When one impact of a neutral 25 eV Ar atom on α-quartz SiO2(0001) with 9.7 geminal silanols per nm² (incident along the normal, aimed at a point 0.1 Å from the highest Si atom, on a line that passes 1.36 Å from O at the top and 1.42 Å from O 0.2 Å below the top, slab at 0 K, depths below the host's highest atom, negative above it) is calculated with r²SCAN molecular dynamics (remark: the total energy wasn't well conserved; one trajectory, not a mean), the kinetic energy of the slab (at 279 fs) is 7.65 eV. We ran r²SCAN molecular dynamics on one impact of a neutral 5 eV H atom on bare MgO(100) (incident along the normal, aimed at a point 0.1 Å from the highest Mg atom, on a line that passes 0.10 Å from Mg at the top and 0.09 Å from O 2.1 Å below the top, slab at 0 K, depths below the host's highest atom, negative above it) (remark: one trajectory, not a mean) and found that its kinetic energy of the slab (at 12.7 fs) is 0.61 eV, its kinetic energy of the slab (at 14.8 fs) is 0.54 eV, its kinetic energy of the slab (at 17 fs) is 0.46 eV and its kinetic energy of the slab (at 58.4 fs) is 0.43 eV. When one impact of a neutral 25 eV Ar atom on chlorinated monoclinic HfO2(-111), with 2.3 terminal Cl and 6.9 bridging Cl per nm² (incident along the normal, aimed at a point 0.1 Å from the middle of the widest gap between the top atoms, on a line that passes 0.14 Å from O 0.6 Å below the top and 1.89 Å from Hf 0.1 Å below the top, slab at 0 K, depths below the host's highest atom, negative above it) is calculated with r²SCAN molecular dynamics (remark: the total energy wasn't well conserved; one trajectory, not a mean), the kinetic energy of the slab (at 305.7 fs) is 6.72 eV and the kinetic energy of the slab (at 515.7 fs) is 6.42 eV. We ran r²SCAN molecular dynamics on one impact of a neutral 15 eV Ar atom on (100) face of TiN with no adsorbed species (incidence angle 0° from the normal, aimed 0.1 Å from the highest Ti, line passing an Ti (depth 0.2 Å) at 0.10 Å and an N (depth 2.2 Å) at 0.10 Å, 0 K, depths below the host's topmost atom, negative if above) (remark: one trajectory, not a mean) and found that its kinetic energy of the slab (at 1.3 fs) is 0.00 eV, its kinetic energy of the slab (at 8.9 fs) is 0.00 eV, its kinetic energy of the slab (at 16.6 fs) is 0.00 eV, its kinetic energy of the slab (at 24.2 fs) is 0.01 eV, its kinetic energy of the slab (at 32.7 fs) is 0.73 eV and its kinetic energy of the slab (at 36.7 fs) is 3.71 eV.